First-principles data

KAlSe2 (space group R-3m, rhombohedral) | SCAN | hole mass (harmonic mean over directions): 0.562 m_e